Calculated properties

crystal & symmetry & experiment & theory & remark & formation energy per atom [eV atom⁻¹] \\
\hline
ZrWC2 & P-6m2 & - & DFT-PBEsol & - & -0.16 \\
NaCa₄AsO₃ & P6̄m2 & - & DFT-PBE & - & -1.86 \\
B4PAs2Sb & R3m & - & DFT-PBEsol & - & 0.06 \\
ordered CdS₀.₅Se₀.₂₅Te₀.₂₅ & Pmmm & - & DFT-PBEsol & - & -0.40 \\
Fe₂CoNi & P4mm & - & PET-OMat-S (machine-learned potential) & - & 0.01 \\
Mo₃Mn₂FeB & Fd3̄m & - & DFT-PBE & - & -0.05 \\
ordered Ba₀.₅Sr₀.₅Hf₀.₅Zr₀.₅O₃ & F4̄3m & - & DFT-PBEsol & - & -3.41 \\
Cr₃MnS₄ & P2/m & - & DFT (LDA) & not the ground state; doubtful: it includes the strain energy of another functional's geometry & -0.55 \\
Cr3MoO12 & P4mm & - & TPSS & doubtful: it includes the strain energy of another functional's geometry & -1.42 \\
AlN & P6₃/mmc & AlN (P63mc): formation enthalpy = -76.1 kcal/mol (298 K, dissociation pressure) & rev-vdW-DF2 & - & -1.03 \\
PtPdGeSi & Pm & - & DFT (r2SCAN) & doubtful: it includes the strain energy of another functional's geometry & -0.52 \\
Ba₂BiIrO₆ & Fm3̄m & - & LAK & doubtful: it includes the strain energy of another functional's geometry & -1.96 \\